| formula | space group | functional | result |
|---|---|---|---|
| hexagonal Cu4Ga2ScZr | P-6m2 | PBEsol | elastic tensor component C33 228.6 GPa; elastic tensor component C44 53.55 GPa; Hill-averaged Poisson ratio 0.290; longitudinal wave velocity of the polycrystalline aggregate 5.345 km s⁻¹; v_t (polycrystal) 2.907 km s⁻¹; Debye temperature derived from elastic moduli 392.8 K |
| tetragonal Al2As4SiZn | I-42m | r²SCAN | elastic tensor component C33 118.2 GPa; elastic tensor component C44 60.22 GPa; Hill-averaged Poisson ratio 0.247; longitudinal wave velocity of the polycrystalline aggregate 5.747 km s⁻¹; v_t (polycrystal) 3.329 km s⁻¹; Debye temperature derived from elastic moduli 391.5 K |
| rhombohedral sodium hexachloropalladate(IV) (Na2PdCl6) | R-3 | rVV10 | elastic tensor component C33 26.16 GPa; elastic tensor component C44 10.63 GPa; Hill-averaged Poisson ratio 0.303 |
| Y4AuAl3 | P4/mmm | PBEsol | elastic tensor component C33 89.44 GPa; elastic tensor component C44 56.55 GPa; Hill-averaged Poisson ratio 0.296; longitudinal wave velocity of the polycrystalline aggregate 4.532 km s⁻¹; v_t (polycrystal) 2.439 km s⁻¹; Debye temperature derived from elastic moduli 286.4 K |
| HfZrAl | P63/mmc | PBEsol | elastic tensor component C33 200.7 GPa; elastic tensor component C44 63.33 GPa; maximum zone-centre vibrational frequency of the computational cell 300.5 1/cm; mixing energy relative to Zr2Al and Hf2Al in the P63/mmc structure 9.224 meV atom⁻¹; Hill-averaged Poisson ratio 0.277; longitudinal wave velocity of the polycrystalline aggregate 4.822 km s⁻¹ |
| tetragonal CuMg2Sc | P4mm | HSE06 | elastic tensor component C33 67.00 GPa; elastic tensor component C44 47.84 GPa; Hill-averaged Poisson ratio 0.235 |
| hexagonal Au3Rh2Y3 | P-62m | PBEsol | elastic tensor component C33 137.9 GPa; elastic tensor component C44 46.02 GPa; Hill-averaged Poisson ratio 0.347; longitudinal wave velocity of the polycrystalline aggregate 3.908 km s⁻¹; v_t (polycrystal) 1.891 km s⁻¹; Debye temperature derived from elastic moduli 232.8 K |
| tetragonal GeSi5VW2 | I4mm | PBEsol | elastic tensor component C33 475.4 GPa; elastic tensor component C44 203.3 GPa; Hill-averaged Poisson ratio 0.172; longitudinal wave velocity of the polycrystalline aggregate 7.099 km s⁻¹; v_t (polycrystal) 4.466 km s⁻¹; Debye temperature derived from elastic moduli 617.0 K |
| hexagonal PdSiTi | P-62m | PBEsol | elastic tensor component C33 242.1 GPa; elastic tensor component C44 112.8 GPa; Hill-averaged Poisson ratio 0.291; longitudinal wave velocity of the polycrystalline aggregate 6.554 km s⁻¹; v_t (polycrystal) 3.557 km s⁻¹; Debye temperature derived from elastic moduli 484.5 K |
| tetragonal HfMg2Sc3 | P4/mmm | r²SCAN | elastic tensor component C33 75.88 GPa; elastic tensor component C44 61.70 GPa; longitudinal wave velocity of the polycrystalline aggregate 5.031 km s⁻¹; v_t (polycrystal) 2.962 km s⁻¹; Debye temperature derived from elastic moduli 341.6 K |
| tetragonal In2Rh | I4/mcm | PBEsol | elastic tensor component C33 159.8 GPa; elastic tensor component C44 46.72 GPa; Hill-averaged Poisson ratio 0.314; longitudinal wave velocity of the polycrystalline aggregate 3.981 km s⁻¹; v_t (polycrystal) 2.072 km s⁻¹; Debye temperature derived from elastic moduli 256.5 K |
| tetragonal Ni2PdSc3 | P4/mmm | PBEsol | elastic tensor component C33 169.4 GPa; elastic tensor component C44 50.87 GPa; Hill-averaged Poisson ratio 0.338; longitudinal wave velocity of the polycrystalline aggregate 5.379 km s⁻¹; v_t (polycrystal) 2.663 km s⁻¹; Debye temperature derived from elastic moduli 353.4 K |